Computed values

According to PBEsol+DMFT, Hf2Ir2Co2GaAl (space group P-4m2, no. 115) (-0.8% biaxial strain in the (001) plane) has a computed band gap of 0.00 eV. According to DFT (LDA), Zr2Sn3S4Se6 (space group P3m1, no. 156) (remark: doubtful: it includes the strain energy of another functional's geometry) has a formation energy of -0.88 eV/atom. According to DFT-HSE06, Nb2As2P (space group Cm, no. 8) has a computed band gap of 0.00 eV. At the DFT-r2SCAN level, CaLaFe4Ge4 (calcium lanthanum iron germanide) (space group P4/mmm, no. 123) shows a net magnetic moment of 0.93 μB/atom. According to r2SCAN+D3(BJ), C20H8S2 (space group P21/c, no. 14) has a mean electron effective mass of 9.23 m_e. According to DFT-PBEsol, NbHfB2 (niobium hafnium boride) (space group Amm2, no. 38) has a density of states within about 0.2 eV of the Fermi level of 0.344 states/eV per atom and a mean Fermi velocity of 5.194 10⁵ m/s. At the DFT-r2SCAN level, In3GaAl4SbAs7 (space group Pm, no. 6) (+3.6% biaxial strain in the (100) plane, other dimensions held) shows a computed band gap of 0.20 eV. According to optPBE-vdW, AsS2 (space group C2/m, no. 12) (-1% uniaxial strain along [010]) has a mean electron effective mass of 0.60 m_e. At the DFT-r2SCAN level, CsVBr6 (space group F-43m) (remark: doubtful) shows a hole mass (harmonic mean over directions) of 1.485 m_e. At the DFT-HSE06 level, Cd2ZnWO6 (cadmium zinc tungsten oxide) (space group P21/c, no. 14) shows a lattice constant a of 5.381 Å, a lattice constant b of 5.510 Å, a lattice constant c of 9.482 Å, a density of 8.167 g/cm³, a mean distance to the nearest neighbour of 2.004 Å and a β of the conventional cell of 124.5 °. According to HSE06+D3(BJ), RuO4 (ruthenium oxide) (space group C2/c, no. 15) (-1% biaxial strain in the (100) plane) has a computed smallest direct gap of 3.546 eV. According to SCAN0, Be4ZnSe5 (space group I-4m2) has a computed band gap of 4.40 eV. According to DFT-HSE06, intermetallic SrHg5Bi4 (space group P-3m1, no. 164) has a computed band gap of 0.00 eV. At the DFT-HSE06 level, CrAs2 (chromium arsenide) (space group Pnn2, no. 34) (at 10 GPa) (remark: doubtful: the gap is so narrow that the bands may be crossed or inverted) shows a computed band gap of 0.02 eV. According to DFT-r2SCAN, InAl2N3 (space group Amm2) has a volume of 11.6 Å³/atom. At the MS1 level, AlB2 (aluminum boride) (space group P6/mmm, no. 191) (+1% uniaxial strain along [1-100]) shows a volume of 8.7 Å³/atom.